Calculated properties

According to r²SCAN+rVV10, atomic F adsorbed on bare Si(111), with adatoms and rest atoms (2×2) (0.65/nm² coverage) (remark: the gap nearly closes, so it's sensitive to the cell and method) has an adsorbate-induced shift of the vacuum level of 0.09 eV and an absolute Hirshfeld spin moment of the adsorbate of 0.00 μ_B.